Calculated properties

RuIr4 (I4/m), (100) surface, 12.1 Å film by PBEsol -> near-Fermi-level density of states (DOS, window half-width ≈ 0.2 eV) 1.138 states/eV per atom
tetragonal TaRhAl2 (P4/mmm) by SOGGA -> near-Fermi-level density of states (DOS, window half-width ≈ 0.2 eV) 0.324 states/eV per atom
orthorhombic YScSb2(001) surface (Pmmn), film 8.4 angstroms in thickness by r2SCAN -> near-Fermi-level density of states (DOS, window half-width ≈ 0.2 eV) 0.107 states/eV per atom
tetragonal YAg8(110) surface (I4/mmm), film 18.6 angstroms in thickness by PBEsol -> near-Fermi-level density of states (DOS, window half-width ≈ 0.2 eV) 0.468 states/eV per atom
trigonal Ca2RuZn6(0001) surface (P-3m1), film 17.4 angstroms in thickness by HISS -> near-Fermi-level density of states (DOS, window half-width ≈ 0.2 eV) 0.373 states/eV per atom
tetragonal LaPt2Zn2 (I4/mmm) by r2SCAN -> near-Fermi-level density of states (DOS, window half-width ≈ 0.2 eV) 0.427 states/eV per atom
tetragonal La4HfAs5(100) surface (I4), film 4.7 angstroms in thickness by HISS -> near-Fermi-level density of states (DOS, window half-width ≈ 0.2 eV) 0.498 states/eV per atom
tetragonal Fe5WSi4 (P4/mmm) by HSE06 -> near-Fermi-level density of states (DOS, window half-width ≈ 0.2 eV) 0.195 states/eV per atom
tetragonal CaNiPN(100) surface (P4/nmm), film 9.0 angstroms in thickness by HSE06 -> near-Fermi-level density of states (DOS, window half-width ≈ 0.2 eV) 0.316 states/eV per atom
trigonal PdAg5Sn2(11-20) surface (P3m1), film 4.6 angstroms in thickness by HSE06 -> near-Fermi-level density of states (DOS, window half-width ≈ 0.2 eV) 0.276 states/eV per atom
hexagonal Mg3La3Au2In(10-10) surface (P-62m), film 13.1 angstroms in thickness by r2SCAN -> near-Fermi-level density of states (DOS, window half-width ≈ 0.2 eV) 0.746 states/eV per atom
TiTaW4 (Cmmm) by r2SCAN+SOC -> near-Fermi-level density of states (DOS, window half-width ≈ 0.2 eV) 0.635 states/eV per atom
rhombohedral Sc3CF3 (R-3), 2D sheet, 2-layer-thick film by HSE06+D3(BJ) -> near-Fermi-level density of states (DOS, window half-width ≈ 0.2 eV) 0.317 states/eV per atom
orthorhombic ScTi2N2(010) surface (Immm), film 8.2 angstroms in thickness by PBEsol -> near-Fermi-level density of states (DOS, window half-width ≈ 0.2 eV) 0.692 states/eV per atom
NbRh5, (100) film, about 8 Å thick, with Hf for the outermost Nb by rev-vdW-DF2 -> near-Fermi-level density of states (DOS, window half-width ≈ 0.2 eV) 1.359 states/eV per atom
TiRu2Si, (110)-cut slab, approximately 15 Å thick by WC -> near-Fermi-level density of states (DOS, window half-width ≈ 0.2 eV) 0.305 states/eV per atom
Ta3MoSi2 (Fmm2), (110) surface, 4.3 Å film by r2SCAN+SOC -> near-Fermi-level density of states (DOS, window half-width ≈ 0.2 eV) 0.639 states/eV per atom
W3Mo2Ni (Amm2), (010) surface, 4.8 Å film by r2SCAN -> near-Fermi-level density of states (DOS, window half-width ≈ 0.2 eV) 1.146 states/eV per atom
cubic NbRuNiAl(110) surface (F-43m), film 8.6 angstroms in thickness by BLYP -> near-Fermi-level density of states (DOS, window half-width ≈ 0.2 eV) 0.801 states/eV per atom
V4N3, (100)-cut slab, approximately 8 Å thick by optB88-vdW -> near-Fermi-level density of states (DOS, window half-width ≈ 0.2 eV) 0.773 states/eV per atom
Cr5Al (P4/mmm), (101) surface, 8.2 Å film by BLYP (remark: doubtful) -> near-Fermi-level density of states (DOS, window half-width ≈ 0.2 eV) 1.093 states/eV per atom, spin polarization near the Fermi level 7.38 %, maximum site-projected spin moment 3.847 μB
trigonal Ta2WMoC4(11-20) surface (P3m1), film 4.4 angstroms in thickness by r2SCAN -> near-Fermi-level density of states (DOS, window half-width ≈ 0.2 eV) 0.513 states/eV per atom
TaIr2Ga (I4/mmm), (100) surface, 4.0 Å film by LDA -> near-Fermi-level density of states (DOS, window half-width ≈ 0.2 eV) 0.916 states/eV per atom
V3C2 (R-3c) by rMS-RPBEl -> near-Fermi-level density of states (DOS, window half-width ≈ 0.2 eV) 0.644 states/eV per atom
monoclinic PdNi2Ge2(010) surface (Pm), film 12.9 angstroms in thickness by PBEsol -> near-Fermi-level density of states (DOS, window half-width ≈ 0.2 eV) 0.503 states/eV per atom
monoclinic Pt2Ag5(001) surface (C2/m), film 12.4 angstroms in thickness by PBEsol -> near-Fermi-level density of states (DOS, window half-width ≈ 0.2 eV) 0.384 states/eV per atom
SrAu4CuGa2 (R-3m) by HSE06 -> near-Fermi-level density of states (DOS, window half-width ≈ 0.2 eV) 0.328 states/eV per atom
AuAgSb (F-43m) by PBEsol -> near-Fermi-level density of states (DOS, window half-width ≈ 0.2 eV) 0.329 states/eV per atom, ⟨v_F⟩ 9.797 10⁵ m/s, Voigt–Reuss–Hill shear modulus 6.09 GPa, isotropic Young's modulus in the Voigt–Reuss–Hill (VRH) scheme 17.89 GPa, stiffness matrix element C11 101.2 GPa, stiffness matrix element C12 93.36 GPa
orthorhombic La2AuCu(110) surface (Pmn2_1), film 7.9 angstroms in thickness by LDA -> near-Fermi-level density of states (DOS, window half-width ≈ 0.2 eV) 0.948 states/eV per atom
YTaGe (P4/nmm), (100) surface, 8.0 Å film by HSEsol+SOC -> near-Fermi-level density of states (DOS, window half-width ≈ 0.2 eV) 0.449 states/eV per atom
orthorhombic LaBi2Sb2 (Cmcm) by HSE06 -> near-Fermi-level density of states (DOS, window half-width ≈ 0.2 eV) 0.413 states/eV per atom
Ta4Mo3 (C2/m), (100) surface, 10.1 Å film by optB86b-vdW -> near-Fermi-level density of states (DOS, window half-width ≈ 0.2 eV) 0.863 states/eV per atom